{"compound": "Li6Nb2O7", "space_group": "P-1, no. 2", "system": "(1-20) surface plane, terminated by Li over Li4Nb2O7", "method": "r²SCAN", "Δz of surface Li (positive away from the slab center) [Å]": 0.08}
{"compound": "cubic antiperovskite Sr3PbO", "system": "(111) surface plane, terminated by O over Sr3Pb and, on the other side, terminated by Sr3Pb over O", "method": "r2SCAN+rVV10", "avg. surface energy γs [J m⁻²]": 1.15, "mean tensile surface stress averaged over in-plane directions [N/m]": -0.3}
{"compound": "Ag2NiO2", "space_group": "C2/m", "system": "(001) surface, ending in Ag over O", "method": "r²SCAN", "average surface stress (fxx + fyy)/2 (positive in tension) [N/m]": 2.3}
{"compound": "ScNi2", "space_group": "Fd-3m", "system": "neutral Sc vacancy, Sc-rich", "method": "r²SCAN", "unrelaxed E_form [eV]": 2.98, "total moment difference (final − initial) [μB]": 0.0}
{"compound": "Y2FeGa8", "space_group": "P4/mmm, no. 123", "system": "(001) surface plane, terminated by 2 Ga over Fe", "method": "r²SCAN", "E_vac − EF [eV]": 4.1}
{"compound": "Cs3SbO3", "space_group": "P213, no. 198", "system": "(100) surface plane, terminated by O over Cs, SbO and O", "method": "r2SCAN+rVV10", "theoretical band gap energy at the crystal face [eV]": 2.23}
{"compound": "platinic sulfate (Pt(SO4)2)", "space_group": "P21/c, no. 14", "method": "r2SCAN+rVV10", "electron affinity of the monolayer [eV]": 9.00, "monolayer total magnetic moment [μB per formula unit]": 1, "monolayer thickness t (top to bottom atomic plane) [Å]": 6.21, "layer-to-layer distance in the crystal [Å]": 7.81, "shortest interlayer contact [Å]": 2.89}
{"compound": "Sr3SiO", "space_group": "Pnma, no. 62", "system": "(001) surface plane, terminated by 2 Sr over Sr", "method": "r2SCAN+rVV10", "surface formation energy [J m⁻²]": 0.8}
{"compound": "orthorhombic SiSe2", "space_group": "Ibam", "system": "(100) surface, ending in Se over Si, from the bulk band edges", "method": "r2SCAN+rVV10", "E_vac − E_CBM [eV]": 3.9}
{"compound": "CdZnSe2", "space_group": "Cm, no. 8", "system": "vacancy on the Zn sublattice, site 2a: 0.49 0 0.48", "method": "HSE06", "remark": "further charges may be stable", "charge-state transition level (2+/0) referenced to the VBM [eV]": 0.26, "charge-state transition level (2+/0) under the CBM [eV]": 1.58, "charge-state transition level (0/2−) referenced to the VBM [eV]": 0.70, "charge-state transition level (0/2−) under the CBM [eV]": 1.15}
{"compound": "K4SrU3O12", "space_group": "Im-3m", "system": "(100) surface, ending in K4O2 over O, from the bulk band edges", "method": "r²SCAN", "ionization energy [eV]": 4.3}
{"compound": "PbSb2Te4", "space_group": "R-3m, no. 166", "system": "(10-110) surface plane, terminated by Te over Sb, from the bulk band edges", "method": "HSE06", "E_vac − E_CBM [eV]": 4.0}